[r2SCAN+rVV10] BaCaMgBi2 in Cmc21: highest phonon frequency = 264 cm-1, highest longitudinal phonon frequency at gamma = 249 cm-1, mean phonon frequency = 115 cm-1, Debye temperature of the mean phonon frequency = 221 K, widest phonon gap = 14 cm-1, zero point energy = 21.4 meV/atom
[r²SCAN] Ca3InNa3P4 in P6_3mc: highest phonon frequency = 348 cm-1, highest longitudinal phonon frequency at gamma = 348 cm-1, mean phonon frequency = 174 cm-1, Debye temperature of the mean phonon frequency = 334 K, widest phonon gap = 30 cm-1, zero point energy = 32.4 meV/atom
[r2SCAN+rVV10] rock-salt MnTe in Fm-3m: highest phonon frequency = 191 cm-1, highest longitudinal phonon frequency at gamma = 191 cm-1, mean phonon frequency = 105 cm-1, Debye temperature of the mean phonon frequency = 202 K, widest phonon gap = 0 cm-1, zero point energy = 19.6 meV/atom [expt.: MnTe (P63/mmc): Debye temperature = 166 K (calorimetric, from heat capacity at 80 to 100 K)]
[r²SCAN] Al5Co6Fe in Cmmm: highest phonon frequency = 418 cm-1, mean phonon frequency = 269 cm-1, Debye temperature of the mean phonon frequency = 515 K, widest phonon gap = 16 cm-1, zero point energy = 49.9 meV/atom, isochoric specific heat at 298 K = 0.475 J/(g K)
[r²SCAN] Cu2F8Sn in C2/m: highest phonon frequency = 642 cm-1, highest longitudinal phonon frequency at gamma = 642 cm-1, mean phonon frequency = 275 cm-1, Debye temperature of the mean phonon frequency = 528 K, widest phonon gap = 36 cm-1, zero point energy = 51.2 meV/atom
[r²SCAN] Ba2Cu(PO4)2 in C2/m: highest phonon frequency = 1155 cm-1, highest longitudinal phonon frequency at gamma = 1148 cm-1, mean phonon frequency = 430 cm-1, Debye temperature of the mean phonon frequency = 825 K, widest phonon gap = 287 cm-1, zero point energy = 80.0 meV/atom
[r²SCAN] CuOSbSe2Sr in P2_1/m: highest phonon frequency = 639 cm-1, highest longitudinal phonon frequency at gamma = 635 cm-1, mean phonon frequency = 163 cm-1, Debye temperature of the mean phonon frequency = 313 K, widest phonon gap = 243 cm-1, zero point energy = 30.3 meV/atom
[r²SCAN] N8NbTi7 in Fm-3m: highest phonon frequency = 631 cm-1, mean phonon frequency = 379 cm-1, Debye temperature of the mean phonon frequency = 728 K, widest phonon gap = 202 cm-1, zero point energy = 70.6 meV/atom, isochoric specific heat at 298 K = 0.552 J/(g K)
[r²SCAN] La2MoO6 in P2_1/c: highest phonon frequency = 759 cm-1, mean phonon frequency = 321 cm-1, Debye temperature of the mean phonon frequency = 616 K, widest phonon gap = 49 cm-1, zero point energy = 59.7 meV/atom, isochoric specific heat at 298 K = 0.380 J/(g K)
[r2SCAN+U] Ba2MnO6Te in Fm-3m: highest phonon frequency = 687 cm-1, highest longitudinal phonon frequency at gamma = 667 cm-1, mean phonon frequency = 299 cm-1, Debye temperature of the mean phonon frequency = 573 K, widest phonon gap = 65 cm-1, zero point energy = 55.6 meV/atom
[r2SCAN+U] NiWO4 (nickel tungsten oxide) in C2/m: highest phonon frequency = 1049 cm-1, highest longitudinal phonon frequency at gamma = 1040 cm-1, mean phonon frequency = 391 cm-1, Debye temperature of the mean phonon frequency = 750 K, widest phonon gap = 125 cm-1, zero point energy = 72.7 meV/atom
[r²SCAN] As2LaP in Pm (remark: may be too low, without LO-TO splitting): highest phonon frequency = 363 cm-1